1. ZrTa6C7 in R-3m, at 8 GPa: r2SCAN electronic density of states near the Fermi level (within about 0.4 eV) 0.274 states/eV per atom
2. TaMoS2Te2 in P-6m2, -0.8% uniaxial deformation along [0001]: rev-vdW-DF2 avg. transverse strain εT 0.092 %